Calculated properties

| Crystal | Symmetry | Case | Method | Remark | Result |
|---|---|---|---|---|---|
| wurtzite GaN | P63mc | Rh on Ga's site, charge 0, spin 1, about C3v symmetry, nucleus: Ga with 4 N at 1.92 to 1.95 Å, 3.22 Å from the atom with the most spin, mean of 6 alike | PBEsol on HSE06 geometries | - | e²qQ/h for ⁶⁹Ga -5.55 MHz; Voronoi spin population of the atom 0.014 electrons |
| β-Ga2O3 | C2/m | C on O's site next to a vacancy of O, charge -1, spin 1/2, on the O site with 3 Ga at a mean 1.91 Å and the O site with 4 Ga at a mean 2.01 Å, about Cs symmetry, nucleus: Ga with 3 O at 1.86 to 1.89 Å, with the most spin | HSE06 | this charge is never the stable one | e²qQ/h for ⁶⁹Ga -7.94 MHz; asymmetry parameter η 0.80; Voronoi spin population of the atom 0.531 electrons; s-projected spin magnetization within the atom's PAW sphere 0.164 electrons; integrated p spin density inside the atomic PAW sphere 0.137 electrons; integrated d spin density inside the atomic PAW sphere 0.004 electrons |